Simulation summary

TM gives NbMo2 (space group Cmcm) (at 6 GPa) a near-Fermi-level density of states (DOS, window half-width ≈ 0.2 eV) of 0.503 states/eV per atom.
DFT-LDA predicts that RbNa₂As (space group Fm3̄m, #225) has a lowest optical phonon frequency at Γ (imaginary shown as negative) of 83.37 cm^-1.
r2SCAN meta-GGA predicts that Re3Si4 (space group I4/mmm) has a lowest optical phonon frequency at Γ (imaginary shown as negative) of 66.69 cm^-1.
PET-OMat-S+D3(BJ) (machine-learned potential) gives Hf₂PtS₄Se₂ (space group P3m1, #156) (remark: without LO-TO splitting) a maximum zone-center phonon frequency (no LO-TO splitting) of 328 cm^-1.
DFT-LDA predicts that Hf3TaRh2 (space group P4/mmm) has a near-Fermi-level density of states (DOS, window half-width ≈ 0.2 eV) of 0.656 states/eV per atom.
DFT-LDA gives CsSrSb (space group P4/nmm, #129) a calculated minimum direct band gap of 1.369 eV.
r2SCAN meta-GGA predicts that Sr₂SbI (space group R3̄m, #166) has a C13 of 14.62 GPa, a C33 of 33.51 GPa, a C44 of 14.27 GPa, a polycrystalline Poisson's ratio ν (Hill average) of 0.248, a longitudinal wave speed cL in a polycrystal of 3.157 km/s and an aggregate shear-wave velocity VS of 1.828 km/s.
r2SCAN meta-GGA predicts that Pt₂CuAl (space group P4/mmm, #123) has a compression modulus of 220 GPa.
HSE06 hybrid DFT gives ordered Sn₀.₅Ge₂.₅C (space group R3m, #160) a near-Fermi-level density of states (DOS, window half-width ≈ 0.2 eV) of 0.057 states/eV per atom.
HSE06+D3(BJ) gives Zr₂TiS₂Se₄ (space group C2/m, #12) a calculated bandgap energy of 0.80 eV.
DFT-LDA predicts that MgZn₃S₂Se₂ (space group R3m, #160) has a near-Fermi-level density of states (DOS, window half-width ≈ 0.2 eV) of 0.144 states/eV per atom.
PET-OMAD-S+D3(BJ) (machine-learned potential) gives CsNaLiAs (space group R3m, #160) an average volume per atom of 29.1 A^3/atom.